DFT results

A surface Pd atom (bonded to H and 9 Pd, and to Si of the adsorbate; 0.1 Å above the adsorbate-free surface's top heavy atom) beside reacted SiH2Cl2 (split into Cl2Si (on Pd) and 2 × H (on Pd)) on bare Pd(111) (coverage 0.95 per nm²) was studied in r²SCAN on r²SCAN+rVV10 geometries (remark: other products may be lower), where its initial-state Bader charge of Pd (no core hole) equals -0.30 e and its Pd Bader charge (core-hole state, incl. hole charge) equals -0.02 e.